crystal; space group; system; theory; calculated band gap [eV]; experiment
rhombohedral As3 B7 P2 Sb2; R3m; -; HSE06; 0.96; -
orthorhombic Ga1 In3 Se4; Cmcm; -; HSE06; 0.94; -
monoclinic Be2 P3 Sb1 Si2; C2; -; PBEsol; 0.59; -
CsRb3AuICl2; Pm; -; CAM-B3LYP; 6.23; -
hexagonal C2 Si1 Zr1; P63mc; -; vdW-DF2; 0.99; -
cubic Cu1 Ga1 Mg1 Rh1; F-43m; on the lattice of MgRhPdGa; LDA; 0.00; -
monoclinic Al1 Ga1 N1 Sb1; Cc; -; DD-RSH-CAM; 0.76; -
monoclinic Cd1 Mg1 P2 Sb2 Si2; C2; -; HSE06; 1.25; -
rhombohedral Al4 As4 In1 N1; R3m; -; HISS; 0.00; -
PdSeO4; C2/c; -; DSH; 5.35; -
monoclinic Ba1 Ca1 O6 Sr1 Te1; Cm; -; PBEsol; 3.41; -
tetragonal Ir3 Ti4 V1; I4/mmm; -; BLYP; 0.00; -
orthorhombic Ge1 O4 Si1; Cmmm; -1% biaxial strain in the (001) plane; PBEsol+D3; 3.30; -
monoclinic Ca5 La4 Mg1; P2/m; -; HSE06; 0.00; -
rhombohedral Se3 Te1; R-3c; -; HSE06; 0.00; -
wurtzite boron monophosphide; -; -0.8% uniaxial strain along [11-20]; CAM-B3LYP; 4.67; unstrained BP (F-43m): band gap = 2.0 eV (298 K)